Calculated properties

Compound	Symmetry	System	Theory	Remark	Result
Ga7Al3(100) surface	C2/m, #12	22.2 Å film	HSE06 hybrid DFT	doubtful	work function 4.1 eV
Ta8Mo	I4/mmm	neutral C interstitial, 27-atom cell, from the pure elements	HSE06 hybrid DFT	doubtful: it includes the strain energy of another functional's geometry	defect formation energy -1.4 eV
Ru2B3	P63/mmc	Bi substituting for Ru, 1 in 16	optB86b-vdW	-	density of states within about 0.4 eV of the Fermi level 0.310 states/eV per atom
In4Sn5(010) surface	C2/m, #12	4.8 Å film	DFT (PBEsol)	-	surface energy 0.5 J/m2
Mo2S3Te	C2/m, #12	ultrathin sheet, 1 layer	rVV10	-	mean electron mass 0.61 m_e
AgCd2GaSe4	Pm, #6	silicon-for-gallium substitution (Si_Ga), 1 in 4	r2SCAN meta-GGA	-	lattice constant a 6.927 Å; lattice constant b 4.278 Å; lattice constant c 7.375 Å; mean distance from the doped site to its 4 nearest neighbours 2.361 Å; change in volume per atom 0.303 %
Ta4Ga2N	Pbam, #55	neutral missing tantalum atom (v_Ta) (15-fold site), 28-atom cell	r2SCAN meta-GGA	-	largest shift of a host atom 0.231 Å
Cs4Fe4TeI15	P1, #1	-	r2SCAN meta-GGA	not the ground state	largest spin moment on one atom 3.689 μB